Calculated properties

Task: estimate the r2SCAN result for a (100) slab of triclinic Na$_{12}$Nb$_4$O$_{15}$(O$_2$) [#1] (remark: may be polar).
Answer: surface formation energy 1.10 J m⁻²

Q: What does r2SCAN give for a (001) slab of orthorhombic Pt$_{17}$Ge$_9$ [#38]?
A: The surface formation energy is 1.30 J m⁻².

Q: What does r2SCAN give for the (101) surface of Ti2Fe2Os2AlSb [P-4m2] (no spin) (remark: may be polar)?
A: The surface formation energy is 2.78 J m⁻².

Q: What does r2SCAN+rVV10 give for a (001) slab of triclinic C$_{12}$As$_4$N$_{12}$BrF$_{31}$ [#1]?
A: The surface formation energy is 0.07 J m⁻².